NbMo$_{2}$Ni (R$\bar{3}$m)
functional: PBEsol
remark: without LO-TO splitting
highest-frequency Γ mode without LO–TO splitting: 252 cm^-1

In$_{2}$Al$_{4}$As$_{3}$P$_{3}$ (P3m1)
functional: PBEsol
remark: without LO-TO splitting
highest-frequency Γ mode without LO–TO splitting: 445 cm^-1

FePtAl$_{2}$ (P4/mmm)
functional: SevenNet-0 (machine-learned potential)
remark: without LO-TO splitting
highest-frequency Γ mode without LO–TO splitting: 366 cm^-1

ScIrRuB2 (I-4m2)
functional: PBEsol
remark: without LO-TO splitting
highest-frequency Γ mode without LO–TO splitting: 512 cm^-1